DFT results

crystal  space group  system  functional  result
cubic MgZn3Se4  P-43m  W replacing Mg, ordered alloy  DD-RSH-CAM  nearest-neighbour distance dNN of W (neighbour: Se), charge +2 2.44 Å; W off-site displacement, q = +2 0.02 Å; nearest-neighbour distance dNN of W (neighbour: Se), charge +1 2.50 Å; W off-site displacement, q = +1 0.16 Å; nearest-neighbour distance dNN of W (neighbour: Se), charge 0 2.55 Å; W off-site displacement, q = 0 0.01 Å
rock-salt PbSe  -  W replacing Pb  HSE06  nearest-neighbour distance dNN of W (neighbour: Se), charge +1 2.63 Å; W off-site displacement, q = +1 0.05 Å
orthorhombic Sb2Se3  Pnma  W interstitial  r2SCAN+rVV10  nearest-neighbour distance dNN of W (neighbour: Se), charge -3 2.57 Å